formula & system & functional & remark & quadrupole coupling C_Q of ¹⁷O [MHz] & field-gradient asymmetry η \\
\hline
InGaZnO$_{4}$ in the amorphous state & O atom (bonded to 1 Ga and 2 Zn; 3.16 Å from the defect) at an O vacancy (charge +2; the missing O was bonded to 1 In, 1 Ga and 1 Zn; nearest metals In at 1.7 Å, Zn at 2.1 Å, Zn at 3.0 Å, Ga at 3.1 Å and Ga at 3.4 Å) & DFT-r2SCAN & such values missed their lab check; a learned potential made the glass; includes a lasting rearrangement of the glass & 4.87 & 0.35 \\